[GGA-PBEsol] La2Pd6P, (0001) film, ≈11-Å-thick layer with the outermost Pd substituted by Ni, indices in the ordered crystal's lattice basis: theoretical band gap = 0.00 eV
[PBEsol+DMFT] HfNbAg [P4/nmm]: theoretical band gap = 0.00 eV